Calculated properties

r2SCAN with HSE06's shift run on melt-quenched amorphous HfO2–ZrO2–BaO (40 mol% HfO2, 40 mol% ZrO2, 20 mol% BaO) (remark: a learned potential made the glass) finished: computed Tauc gap = 5.33 eV, refractive index at 633 nm = 2.033
r2SCAN+rVV10 run on melt-quenched amorphous Hf0.57La0.43O0.91N0.58 (remark: a learned potential made the glass) finished: density = 8.122 g/cm³, Young's modulus = 111 GPa, mean coordination of the cations = 5.96, mean bond length = 2.304 Å, formation energy = -2.90 eV/atom
r2SCAN with HSE06's shift run on melt-quenched amorphous Ge5Si28Te45S22 (at.%) (remark: a learned potential made the glass; this method failed a lab check: Tauc gap, between like materials) finished: computed Tauc gap = 1.12 eV
r2SCAN with HSE06's shift run on melt-quenched amorphous Si0.61Y0.39O1.08N0.48 (remark: a learned potential made the glass) finished: computed Tauc gap = 4.72 eV, refractive index at 633 nm = 1.871
r2SCAN+rVV10 run on melt-quenched amorphous Al2O3–Lu2O3–HfO2 (47.2 mol% Al2O3, 38 mol% Lu2O3, 14.8 mol% HfO2) (remark: a learned potential made the glass) finished: density = 6.479 g/cm³, Young's modulus = 129 GPa, mean coordination of the cations = 5.28, mean bond length = 2.037 Å, formation energy = -3.49 eV/atom
r2SCAN+rVV10 run on amorphous Hf69Ta31 oxide (remark: a learned potential made the glass) finished: density = 9.126 g/cm³, Young's modulus = 140 GPa, mean coordination of the cations = 6.39, mean bond length = 2.073 Å, formation energy = -3.50 eV/atom
r2SCAN+rVV10 run on melt-quenched amorphous SnO2–Ga2O3–In2O3–WO3 (60.3 mol% SnO2, 14.1 mol% Ga2O3, 14.1 mol% In2O3, 11.5 mol% WO3) (remark: a learned potential made the glass) finished: density = 6.498 g/cm³, Young's modulus = 116 GPa, mean coordination of the cations = 5.55, mean bond length = 2.038 Å, formation energy = -1.87 eV/atom
r2SCAN with HSE06's shift run on melt-quenched amorphous Si0.71B0.24Al0.05O0.52N0.89 (remark: a learned potential made the glass) finished: computed Tauc gap = 4.89 eV, refractive index at 633 nm = 1.853
r2SCAN with HSE06's shift run on melt-quenched amorphous Si28Te58Se14 (at.%) (remark: a learned potential made the glass) finished: refractive index at 1550 nm = 2.885
r2SCAN with HSE06's shift run on melt-quenched amorphous Ta2O5–MgO–Al2O3 (62.2 mol% Ta2O5, 31.9 mol% MgO, 5.9 mol% Al2O3) (remark: a learned potential made the glass) finished: computed Tauc gap = 4.78 eV, refractive index at 633 nm = 2.039
DFT (r2SCAN) run on melt-quenched amorphous Ge43Si19Te38 (at.%) (remark: a learned potential made the glass) finished: static dielectric constant = 20.0
r2SCAN with HSE06's shift run on melt-quenched amorphous Hf0.73Y0.13Al0.09Si0.05O1.72N0.11 (remark: a learned potential made the glass) finished: computed Tauc gap = 4.75 eV, refractive index at 633 nm = 2.056
DFT (r2SCAN) run on melt-quenched amorphous HfO2-ZrO2 (36 mol% ZrO2, balance HfO2) (remark: a learned potential made the glass) finished: static dielectric constant = 21.1
r2SCAN with HSE06's shift run on melt-quenched amorphous Ga12Ge26As31Se31 (at.%) (remark: a learned potential made the glass; this method failed a lab check: Tauc gap, between like materials) finished: computed Tauc gap = 0.976 eV
DFT (r2SCAN) run on amorphous Ge32Si10Te58 (remark: a learned potential made the glass) finished: static dielectric constant = 21.3
r2SCAN+rVV10 run on amorphous As39Sb28S33 (remark: a learned potential made the glass) finished: density = 4.494 g/cm³, Young's modulus = 24.2 GPa, mean coordination = 2.71, mean bond length = 2.523 Å, formation energy = -0.0262 eV/atom
DFT (r2SCAN) run on amorphous Sn80In12Zn8 oxide (remark: a learned potential made the glass) finished: static dielectric constant = 14.2
r2SCAN+D3 run on melt-quenched amorphous Ga12Ge11.5As24Te29.9S22.6 (at.%) (remark: a learned potential made the glass) finished: computed gap without tail states = 1.28 eV
r2SCAN with HSE06's shift run on melt-quenched amorphous Si0.57Al0.24La0.19O1.63N0.1 (remark: a learned potential made the glass) finished: refractive index at 633 nm = 1.657
r2SCAN+rVV10 run on melt-quenched amorphous Ge36Sb16Te31Se17 (at.%) (remark: a learned potential made the glass) finished: density = 5.407 g/cm³, Young's modulus = 26.2 GPa, mean coordination = 2.94, mean bond length = 2.666 Å, formation energy = -0.000163 eV/atom
r2SCAN+rVV10 run on melt-quenched amorphous TiO2–Ta2O5–SiO2 (80.2 mol% TiO2, 9.9 mol% Ta2O5, 9.9 mol% SiO2) (remark: a learned potential made the glass) finished: density = 4.586 g/cm³, Young's modulus = 98.2 GPa, mean coordination of the cations = 5.37, mean bond length = 1.915 Å, formation energy = -3.19 eV/atom
r2SCAN with HSE06's shift run on melt-quenched amorphous In2O3–GeO2–SnO2 (42.9 mol% In2O3, 40 mol% GeO2, 17.1 mol% SnO2) (remark: a learned potential made the glass) finished: refractive index at 633 nm = 2.022
DFT (r2SCAN) run on melt-quenched amorphous WO3–Nb2O5–TeO2 (17 mol% WO3, 6.4 mol% Nb2O5, 76.6 mol% TeO2) (remark: a learned potential made the glass) finished: static dielectric constant = 25.2
r2SCAN+rVV10 run on amorphous La60Ti29Si11 oxide (remark: a learned potential made the glass) finished: density = 5.410 g/cm³, Young's modulus = 87.8 GPa, mean coordination of the cations = 6.39, mean bond length = 2.307 Å, formation energy = -3.60 eV/atom